{"compound": "TlNbOCl4", "space_group": "C2", "method": "r2SCAN+rVV10", "static relative permittivity": 12.3}
{"compound": "Be(N3)Cl", "space_group": "Pnma", "method": "r2SCAN+rVV10", "static relative permittivity": 4.5}
{"compound": "BaBiAuO2", "space_group": "Cmcm", "method": "DFT (r2SCAN)", "static relative permittivity": 14.1}
{"compound": "Ba2Sr2Ti3GeO12", "space_group": "Pn-3m", "method": "DFT (r2SCAN)", "static relative permittivity": 198.1}